First-principles data

crystal	space group	theory	electron band mass [m₀]
Li5NI2	Immm	PBEsol+D3(BJ)	0.41